First-principles data

Formula; System; Method; Remark; Mean N-Ir ICOHP for added N bonded to 3 Ir [eV]; ICOBI_avg (N–Ir) for added N with 3 N–Ir bonds
N-adsorbed Ir(111) (θ = 15.7 N/nm², initially adsorbate-free surface); periodic surface cell, 0.76 nm² in area; r2SCAN+rVV10; "a rebuilt layer, which a real surface needn't reach; from a provisional projection"; -5.16; 0.71